θ-dinickel silicide / PBE / density 7.299 g/cm³ / mean distance to the nearest neighbour 2.338 Å / lattice constant a 3.913 Å / lattice constant c 4.992 Å / mean distance from the Si site to its 11 nearest neighbours 2.478 Å; vs experiment: density 7.91 g/cm³ (θ, hexagonal, high-temperature), a = 3.797, c = 4.898 Å (NiAs type)
SnGeSi2O8 (Imm2), +2.4% biaxial strain in the (100) plane / PBEsol (remark: doubtful) / energy relative to the unstrained cell 19.47 meV/atom